Simulation summary

Compound; Symmetry; Case; Method; Remark; Result
hydroxylated (0001) surface of wurtzite ZnO with 5.6 bridging OH groups per nm²; -; "Sn atom (in C2H7OSn; bonded to O and 2 C, and to O of the surface) of the adsorbed product of the step O-SnMe3* + H2O → O-SnMe2(OH)* + CH4 (earlier: SnMe4 binds at O-H and loses Me as CH4), coverage = 0.92/nm2"; PBEsol ΔSCF on r2SCAN+rVV10 geometries; "not checked against measurements; the slab has an unscreened polarization field; the product may have lower forms"; core-level Sn 3d5/2 binding-energy shift (relative to Sn bonded to 4 C in gaseous SnMe4) -1.38 eV
gas-phase ion-pair formation e⁻ + PtHMe(cod) → PtHMe⁻ + cod⁺ + e⁻; -; cod: 1,5-cyclooctadiene; r2SCAN-D4//ωB97X-D3(BJ); not checked against measurements; thermochemical threshold at 0 K 10.08 eV
dissociation of adsorbed SiH₂I₂ into SiH₂I* and I* on Si-terminated TiSi₂(111) (C54 structure) bearing 5.9 I atoms per nm²; -; surface cell area 1.36 nm²; r2SCAN+rVV10//rev-vdW-DF2; "the same calculation in rev-vdW-DF2 missed its lab check on clean surfaces' barriers; the layer has a lower arrangement that the search missed; the surface itself rearranges; the clean surface was searched harder than the layer; it binds differently on the clean surface"; transition-state destabilisation relative to the clean surface, both energies referenced to the gas (positive = less stable) 1.09 eV
B diffusion along the Σ5 (310)[001] symmetric tilt grain boundary in fcc Rh; -; -; DFT-PBEsol; the same calculation in r2SCAN missed its lab check; "activation energy for diffusion along [001] (including any defect formation energy) 1.29 eV; activation energy for diffusion along [1-30] (including any defect formation energy) 1.13 eV; activation energy difference relative to bulk diffusion, along the easiest direction -1.18 eV; effective boundary activation energy with segregation, Qgb + E_seg, minus the bulk activation energy (lowest-Q direction) -2.46 eV"
tetragonal Nb₄N₃; I4/mmm; Irᵢ diffusion; RPBE on r2SCAN geometries; not checked against measurements; "barrier to migration parallel to the (001) plane 3.03 eV; upper-bound activation energy for migration in three dimensions 3.82 eV; transition-state solution energy of Ir, highest saddle, vs. elemental bulk Ir 7.49 eV"
amorphous-phase GeSe; -; reaction Ge-Se + HCl → Ge-Cl + H-Se of one molecule with one Ge-Se bond, at one 2.41 Å bond picked for a low transition state, with the attacked Ge bonded to 1 Se and 3 Ge, and the leaving Se to 2 Ge at an angle of 113° to the bond, with the molecule beside it, before it reacts; r2SCAN+rVV10; a learned potential made the glass; "Ge(attacked)–Se(leaving) distance 2.42 Å; distance between the attacked Ge and the Cl of the molecule 4.18 Å; separation of the migrating hydrogen from the molecule-derived chlorine 1.31 Å; separation between the departing selenium and the hydrogen being transferred 3.54 Å"
monoclinic HfO₂; P2₁/c; La substituting for Hf next to C substituting for O (La(Hf)–C(O)), O site with Hf coordination number 4 and average bond distance 2.20 Å, supercell moment 0 μB for charge -1, 1 μB for charge -2, metastable atomic arrangement for charge -2; HISS; "a lower electronic state was found; such values missed their lab check"; "ΔE_rel at q = -1, initial geometry q = -2 2.16 eV; dimensionless Huang–Rhys coupling constant S for the defect relaxing in charge state -1 from its charge -2 geometry 52; effective phonon frequency ħΩ for charge state -1 in the -1/-2 configuration coordinate diagram 39 meV; effective phonon frequency ħΩ for charge state -2 in the -1/-2 configuration coordinate diagram 29 meV"
CoSi2; Fm-3m; Be migration by the interstitial mechanism; RPBE on r2SCAN geometries; not checked against measurements; "migration energy for three-dimensional diffusion 2.11 eV; transition-state solution energy of Be, highest saddle, vs. elemental bulk Be 2.76 eV"
HfSiO4; I41/amd; P on Si's site next to Ti on Hf's site, charge 0, spin 1/2, about C2v symmetry, nucleus: Ti with 8 O at 2.08 to 2.63 Å, part of the defect and with the most spin; r2SCAN on HSE06 geometries; "transition-metal guests' couplings missed their lab check; much of the isotropic part may be the PAW potential's error; the orbital term is left out, and may be large; in a test radical the isotropic part was over 25% off the all-electron value"; isotropic hyperfine parameter a for ⁴⁷Ti 29.9 MHz
a single Au adatom on Au(111) under 3% of biaxial tension; -; -; r2SCAN+rVV10; -; "nearest-neighbor Au distance at the lowest-energy site 2.66 Å; perpendicular height over the clean surface's highest atom, in the most favorable site 1.81 Å; net atomic charge from Bader analysis at the most stable site -0.11 e; abs(μ_spin) on the adatom (Hirshfeld, lowest site) 0.00 Bohr magnetons; energy of the hcp hollow relative to the fcc hollow 0.080 eV"
InGaZnO₄ with an amorphous structure; -; "O atom (neighbours Ga at 1.86 Å (which has 3 O), Ga at 1.88 Å (5 O), Zn at 1.92 Å (5 O); 2.76 Å from the defect) at an O vacancy holding one H (charge -1; as H on metal; the missing O was bonded to 1 In, 2 Ga and 1 Zn; nearest metals Ga at 1.5 Å, Zn at 1.7 Å, In at 2.4 Å, Ga at 2.5 Å and Ga at 2.9 Å)"; LAK ΔSCF on r2SCAN geometries; "not checked against measurements; a learned potential made the glass; it may ionize in a larger cell; metals trap two of the electrons, and in HSE06 such forms are almost never as stable as charge +1; without the cell's charged background, about 0.2 eV higher per unit of positive charge"; ΔBE(O 1s) relative to the O mean in the defect-free film -0.20 eV
diamond-cubic Ge; Fd-3m; S on Ge's site next to Sn on Ge's site, in its lowest form at each charge; DFT-r2SCAN; -; "V_rel (q = 0) 13.4 Å^3; minimum dE_f/dε over defect orientations for biaxial tensile strain in the (001) plane, charge state 0 -92 meV/%; largest (most positive or least negative) strain derivative of the formation energy among defect orientations, (001) biaxial tension, q = 0 -51 meV/%; strain derivative of the defect formation energy for uniaxial stress along [110] (tensile strain positive), charge state 0, minimum over defect orientations -93 meV/%; highest slope of formation energy vs. tensile strain among defect orientations, uniaxial stress along [110], charge 0 3 meV/%"
gas-phase dissociation ScCl2(OtBu)⁺ → ScCl(OtBu) + Cl⁺; -; -; ωB97M-V//ωB97X-D3(BJ); not checked against measurements; dissociation energy at 0 K 8.66 eV
Ag; Fm-3m; Cu on Ag's site; optB86b-vdW on r2SCAN geometries; not checked against measurements; solution energy of Cu relative to bulk Cu 0.35 eV
gaseous InCl3(OH2); -; name: aquatrichloroindium; binary-encounter-Bethe (BEB) theory on Hartree-Fock orbitals with an ωB97M-V threshold; this method missed its lab check; total electron ionization (EI) cross-section maximum 15.0 Å²
wurtzite AlN; -; Pd substituting for Al (Pd(Al)), spin magnetic moments of 3 and 2 μB in charge states 0 and -1, respectively; DFT-HSE06; such values missed their lab check; "ΔE_rel at q = 0, initial geometry q = -1 0.56 eV; dimensionless Huang–Rhys coupling constant S for the defect relaxing in charge state 0 from its charge -1 geometry 7.9; effective phonon frequency ħΩ for charge state 0 in the 0/-1 configuration coordinate diagram 59 meV; ΔE_rel at q = -1, initial geometry q = 0 0.58 eV; dimensionless Huang–Rhys coupling constant S for the defect relaxing in charge state -1 from its charge 0 geometry 8.2; effective phonon frequency ħΩ for charge state -1 in the 0/-1 configuration coordinate diagram 59 meV"
H₂S/zb-ZnS(110) (one molecule per top-layer Zn, 1/3 dissociated into SH and H); -; band of the bend of SH bonded to Zn (one mode per cell) at the reacting site before the step S-H* + MoO2Cl2 → S-MoO2Cl* + HCl, cell area 1.2 nm²; DFT-PBEsol; "not checked against measurements; rough, from few k-points"; integrated IR absorption intensity per cell, summed over both in-plane polarisations 19 km/mol
SiH2CH3 adsorbed on Ru/Si-terminated CsCl-type RuSi(110) precovered with 6.2 CO per nm²; -; 0.97 nm² cell; optB88-vdW//rev-vdW-DF2; the same calculation in rev-vdW-DF2 missed its lab check on clean surfaces; "formation energy w.r.t. CH₄(g) + SiH₄(g) + H₂(g) -0.80 eV; E_ads − E_ads(clean surface), positive if weaker 0.24 eV"
amorphous In-Ga-Zn-O (In:Ga:Zn = 3:2:1); -; "In atom (bonded to 6 O; 3.88 Å from the defect) at an O vacancy with one H 2.3 Å away (charge -1; as H on metal; the missing O was bonded to 2 In and 2 Ga; the metals nearest to the vacant site are In at 1.8 Å, Ga at 2.2 Å, In at 2.4 Å, Ga at 2.4 Å and In at 2.8 Å)"; LAK on r2SCAN geometries; "such values missed their lab check, which had only other elements; a learned potential made the glass; metals trap two of the electrons, and in HSE06 such forms are almost never as stable as charge +1"; ¹¹⁵In quadrupole coupling C_Q (eQV_zz/h) 245 MHz
orthorhombic ordered Mg₀.₅Zn₀.₅O; Pmc2₁; Co interstitial (Coᵢ), alloy with ordered site occupancies; DFT-HSE06; "a lower state may be missing; this method missed its lab check on levels"; "zero-phonon line for hole capture in charge state +1 2.84 eV; lattice reorganization energy λ (h⁺ capture, initial q = +1) 1.68 eV; average phonon energy for hole capture in charge state +1 41 meV; lower bound on the HR factor for hole capture at charge +1 40.7; classical barrier ΔEb for non-radiative hole capture in the +1 charge state 0.20 eV; Eem (radiative h⁺ capture, initial charge +1) 1.16 eV"
aqueous equilibrium [Ce(H2PO4)2(H2O)6]⁺ + H2PO4⁻ ⇌ [Ce(H2PO4)3(H2O)6]; -; ligand, in any protonation state: phosphate; LC-ωPBE-D3(BJ)/SMD//B3LYP-D4 with no outer waters; "the same calculation in ωB97M-V/SMD missed its lab check; the method's mean absolute error on like measurements is 10.4 log units"; log10 of the stability constant at 25 °C 3.5
a-SiO₂ with OH coverage of 4.1 nm⁻²; -; "O atom (in C3H9OSi; bonded to C and Si; accepting an H bond from O) of the adsorbed product of the step O-H* + SiHMe(OEt)2 → O-SiHMe(OEt)* + EtOH, coverage = 0.69/nm2"; HSE06 ΔSCF on r2SCAN+rVV10 geometries; "not checked against measurements; one small patch, and a learned potential made the glass; the surface is metastable, as it has a lower form; the product may have lower forms"; core-level O 1s binding-energy shift (relative to O bonded to C and Si in gaseous SiHMe(OEt)2) 0.49 eV
cubic Mo; Im-3m; substitutional Ru-Ru pair on Mo sites, 4.44 Å pair in a 108-site cell, parent sites 4.46 Å apart, 2 host atoms common to both first shells; RPBE on rescaled r2SCAN geometries; the same calculation in r2SCAN missed its lab check on indium's pairs in Cu and Ag; Eb (positive if bound) -0.030 eV
cubic ZrN; Fm-3m; (111) biaxial tension, equal in-plane strains, zero out-of-plane normal stress; DFT-r2SCAN; "not checked against measurements; in r2SCAN an instability sets in before the peak"; "ideal biaxial tensile strength σid (first peak in true stress) 46.8 GPa; in-plane equibiaxial strain ΔL/L0 at the stress peak 17.2 %; ideal-strength-to-biaxial-modulus ratio 0.101"